Simulation summary

bare Cu(111), tricarbonyl(trimethylenemethane)ruthenium adsorbed on a full inhibitor layer of (dimethylamino)dimethyl(octyl)silane (bound by SiMe2(nOct)(NMe2) → SiC12H28N* + ½ H2; 1.3 per nm²), 1.48 nm² cell / r2SCAN+rVV10 / shortest H(molecule)–H(inhibitor) distance 2.28 Å / vertical distance of the precursor's Ru above the undisturbed layer's highest heavy atom 1.3 Å / Q_Bader(adsorbate) -0.01 e